Q: What does PET-MAD-S 1.6 (machine-learned potential) give for In4Ga2N3As3 (P-4m2, no. 115)?
A: The elastic stiffness constant C44 is 44.54 GPa, the ν_VRH is 0.316, the Vickers hardness HV from an empirical formula is 5.773 GPa, the longitudinal acoustic velocity (polycrystalline average) is 4.827 km s⁻¹, the transverse sound velocity vt of the polycrystalline aggregate is 2.505 km s⁻¹ and the Debye temperature ΘD from the average sound velocity is 309.3 K.

Q: What does EAM (force field) give for PtCoCu2Al6 (P3m1)?
A: The elastic stiffness constant C44 is 17.33 GPa, the ν_VRH is 0.436, the longitudinal acoustic velocity (polycrystalline average) is 4.252 km s⁻¹, the transverse sound velocity vt of the polycrystalline aggregate is 1.435 km s⁻¹ and the Debye temperature ΘD from the average sound velocity is 193.6 K.

Task: estimate the HSEsol result for lanthanum chromium aluminum oxide (LaCr2AlO6) (R3, no. 146) (remark: not the ground state).
Answer: elastic stiffness constant C44 103.1 GPa, maximum site-projected spin moment 2.563 Bohr magnetons, ν_VRH 0.286, longitudinal acoustic velocity (polycrystalline average) 7.788 km s⁻¹, transverse sound velocity vt of the polycrystalline aggregate 4.265 km s⁻¹ and Debye temperature ΘD from the average sound velocity 647.5 K

Q: What does PET-OMat-S (machine-learned potential) give for molybdenum cobalt nickel silicide (Mo3Co2NiSi3) (P3m1, no. 156)?
A: The elastic stiffness constant C44 is 57.85 GPa, the ν_VRH is 0.396, the longitudinal acoustic velocity (polycrystalline average) is 5.750 km s⁻¹, the transverse sound velocity vt of the polycrystalline aggregate is 2.390 km s⁻¹ and the Debye temperature ΘD from the average sound velocity is 331.0 K.

Q: What does MACE-MPA-0 (machine-learned potential) give for BaScTi2O6 (P4/mmm)?
A: The elastic stiffness constant C44 is 29.37 GPa, the ν_VRH is 0.357, the longitudinal acoustic velocity (polycrystalline average) is 7.052 km s⁻¹, the transverse sound velocity vt of the polycrystalline aggregate is 3.330 km s⁻¹ and the Debye temperature ΘD from the average sound velocity is 484.1 K.

Task: estimate the SevenNet-l3i5 (machine-learned potential) result for Sr2NaO2I (R-3m).
Answer: elastic stiffness constant C44 5.01 GPa and ν_VRH 0.354

Q: What does MACE-MPA-0 (machine-learned potential) give for niobium gallium carbide (Nb5Ga2C3) (R-3m, no. 166)?
A: The elastic stiffness constant C44 is 122.9 GPa, the ν_VRH is 0.286, the longitudinal acoustic velocity (polycrystalline average) is 6.652 km s⁻¹, the transverse sound velocity vt of the polycrystalline aggregate is 3.642 km s⁻¹ and the Debye temperature ΘD from the average sound velocity is 500.8 K.

Task: estimate the PET-OMAD-S (machine-learned potential) result for Cd6S5Se (R3m, no. 160).
Answer: elastic stiffness constant C44 13.72 GPa, ν_VRH 0.374, longitudinal acoustic velocity (polycrystalline average) 4.005 km s⁻¹, transverse sound velocity vt of the polycrystalline aggregate 1.798 km s⁻¹ and Debye temperature ΘD from the average sound velocity 205.8 K